HISS predicts that a neutral Pd antisite on the Au site (Pd$_{\mathrm{Au}}$) in PdAuSnBi in P3m1, #156 (36-atom cell) has a mean density of states in a window of roughly ±0.4 eV centred on E$_{F}$ of 0.355 states/eV per atom.
DFT-PBEsol gives Li substituting for Sn in Ti3Sn in Pm-3m (1 in 8) a mean density of states in a window of roughly ±0.4 eV centred on E$_{F}$ of 1.400 states/eV per atom.
HSEsol gives Ni$_{6}$Zn$_{2}$C in P4/mmm, #123 a mean density of states in a window of roughly ±0.4 eV centred on E$_{F}$ of 0.242 states/eV per atom.
hybrid DFT (HSE06) predicts that CoNi$_{3}$GeSi$_{3}$ in Pmm2, #25 has a mean density of states in a window of roughly ±0.4 eV centred on E$_{F}$ of 0.132 states/eV per atom.
EV93 gives neutral interstitial Li (Li$_{\mathrm{i}}$) in Li$_{4}$Ba$_{3}$Bi$_{4}$ in C2/m, #12 (33-atom cell) a mean density of states in a window of roughly ±0.4 eV centred on E$_{F}$ of 0.126 states/eV per atom.
OFR2 predicts that V2FeGa in Ama2 has a mean density of states in a window of roughly ±0.4 eV centred on E$_{F}$ of 0.749 states/eV per atom.
DFT (LDA) gives CaNi$_{2}$Ga in C2/m, #12 a mean density of states in a window of roughly ±0.4 eV centred on E$_{F}$ of 0.531 states/eV per atom.
hybrid DFT (HSE06) predicts that Hf-site Zr (Zr$_{\mathrm{Hf}}$) (site 4 of 4) in ordered Hf$_{0.875}$Ti$_{0.125}$C in C2/m, #12 (1 in 14) has a mean density of states in a window of roughly ±0.4 eV centred on E$_{F}$ of 0.101 states/eV per atom.
hybrid DFT (HSE06) gives Ni$_{6}$MnFe$_{5}$ in Cm, #8 a mean density of states in a window of roughly ±0.4 eV centred on E$_{F}$ of 0.313 states/eV per atom, a spin polarization P close to the Fermi level of -27.59 % and a highest spin magnetic moment among all atomic sites of 3.767 μ_B.
TASK predicts that S-site Te (Te$_{\mathrm{S}}$) (next to 2 Mo and 1 Ta) in Ta$_{2}$NbMoS$_{8}$ in Pmm2, #25 (1 in 16) has a mean density of states in a window of roughly ±0.4 eV centred on E$_{F}$ of 0.456 states/eV per atom.
DFT (LDA) gives La$_{2}$Ag$_{3}$InAl$_{4}$ in P$\bar{4}$m2, #115 a mean density of states in a window of roughly ±0.4 eV centred on E$_{F}$ of 0.460 states/eV per atom.
DFT-PBEsol gives a neutral missing Al atom (v$_{\mathrm{Al}}$) (next to 6 Al, 3 Mo, 1 Ta and 2 Ti) in TiTaMo$_{2}$Al$_{8}$ in Imm2, #44 (36-atom cell) a mean density of states in a window of roughly ±0.4 eV centred on E$_{F}$ of 0.593 states/eV per atom.
DFT-PBEsol predicts that Ir-site Pd (Pd$_{\mathrm{Ir}}$) in Y$_{3}$Ir$_{2}$RhZn$_{3}$ in P$\bar{6}$2m, #189 (8.33% Pd) has a mean density of states in a window of roughly ±0.4 eV centred on E$_{F}$ of 0.499 states/eV per atom.
vdW-DF2 predicts that vanadium-site Mo (Mo$_{\mathrm{V}}$) (site 2 of 3) in V$_{5}$S$_{8}$ in C2/m, #12 (1 in 10) has a mean density of states in a window of roughly ±0.4 eV centred on E$_{F}$ of 0.638 states/eV per atom, a spin polarization P close to the Fermi level of 25.42 % and a highest spin magnetic moment among all atomic sites of 1.612 μ_B.
r²SCAN+rVV10 predicts that Sn-site As (As$_{\mathrm{Sn}}$) in RhSn$_{2}$ in I4/mcm, #140 (1 in 16) has a mean density of states in a window of roughly ±0.4 eV centred on E$_{F}$ of 0.362 states/eV per atom.
LAK predicts that SrMg8Ir4 in I4/mmm has a mean density of states in a window of roughly ±0.4 eV centred on E$_{F}$ of 0.649 states/eV per atom.
BLYP gives Co-site Mg (Mg$_{\mathrm{Co}}$) in Co$_{2}$ZrSi$_{2}$ in I4/mmm, #139 (1 in 10) a mean density of states in a window of roughly ±0.4 eV centred on E$_{F}$ of 0.586 states/eV per atom.
DFT-PBEsol predicts that a neutral missing Se atom (v$_{\mathrm{Se}}$) (site 2 of 2) in a sheet of Zr$_{3}$Se$_{4}$Te$_{2}$ (27-atom cell) has a mean density of states in a window of roughly ±0.4 eV centred on E$_{F}$ of 0.417 states/eV per atom.
WC predicts that Zr$_{4}$NiGa in P4/mcc, #124 has a mean density of states in a window of roughly ±0.4 eV centred on E$_{F}$ of 1.278 states/eV per atom.
DFT (r2SCAN) gives As substituting for Ge (4-fold site) in La2Rh4ZnGe3 in C222 (1 in 9) a mean density of states in a window of roughly ±0.4 eV centred on E$_{F}$ of 0.549 states/eV per atom.
DFT (r2SCAN) predicts that Ge-site Sb (Sb$_{\mathrm{Ge}}$) (next to 3 In) in Ba$_{3}$In$_{2}$Ge$_{4}$ in C2/m, #12 (1 in 12) has a mean density of states in a window of roughly ±0.4 eV centred on E$_{F}$ of 0.231 states/eV per atom.
hybrid DFT (HSE06) predicts that L12 TaCo$_{3}$ has a mean density of states in a window of roughly ±0.4 eV centred on E$_{F}$ of 0.385 states/eV per atom.
TPSS gives Ba$_{2}$SrGaO in P4/mmm, #123 a mean density of states in a window of roughly ±0.4 eV centred on E$_{F}$ of 0.674 states/eV per atom.
HISS gives a neutral missing Hf atom (v$_{\mathrm{Hf}}$) (site 7 of 7) in Hf$_{7}$TaC$_{6}$N$_{2}$ in Cm, #8 (48-atom cell) a mean density of states in a window of roughly ±0.4 eV centred on E$_{F}$ of 0.114 states/eV per atom.
DFT (LDA) predicts that WSnS$_{4}$ in Pmmn, #59 (remark: doubtful: it relaxed to a cell whose proportions differ from the given one's by over 8%) has a mean density of states in a window of roughly ±0.4 eV centred on E$_{F}$ of 0.362 states/eV per atom.
DFT-PBEsol predicts that Mg$_{4}$Zn$_{3}$NiO$_{8}$ in P3m1, #156 has a mean density of states in a window of roughly ±0.4 eV centred on E$_{F}$ of 0.218 states/eV per atom, a spin polarization P close to the Fermi level of -98.93 % and a highest spin magnetic moment among all atomic sites of 1.488 μ_B.
BEEF-vdW predicts that a neutral Pd-on-Ti antisite (site 1 of 2) in Ti2PdSi2 in C2/m (30-atom cell) has a mean density of states in a window of roughly ±0.4 eV centred on E$_{F}$ of 0.595 states/eV per atom.
DFT (r2SCAN) gives Ir-site Zr (Zr$_{\mathrm{Ir}}$) in MoIr$_{3}$ in P6$_{3}$/mmc, #194 (16.7% Zr) a mean density of states in a window of roughly ±0.4 eV centred on E$_{F}$ of 0.712 states/eV per atom.
GFN1-xTB (tight binding) gives a neutral missing Ti atom (v$_{\mathrm{Ti}}$) (site 2 of 3) in NbTi$_{5}$O$_{12}$ in C2/m, #12 (36-atom cell) a mean density of states in a window of roughly ±0.4 eV centred on E$_{F}$ of 0.716 states/eV per atom.
DFT (r2SCAN) predicts that V$_{3}$W$_{5}$ in Im$\bar{3}$m, #229 has a mean density of states in a window of roughly ±0.4 eV centred on E$_{F}$ of 0.623 states/eV per atom.
DFT-PBEsol gives a neutral Hf vacancy in Hf2Ti3Rh in R-3m (24-atom cell) a mean density of states in a window of roughly ±0.4 eV centred on E$_{F}$ of 1.315 states/eV per atom.
rMS-RPBEl predicts that a neutral Y antisite on the Mg site (Y$_{\mathrm{Mg}}$) (next to 10 Mg and 2 Y) in Mg$_{14}$YSn in P$\bar{6}$m2, #187 (32-atom cell) has a mean density of states in a window of roughly ±0.4 eV centred on E$_{F}$ of 0.544 states/eV per atom.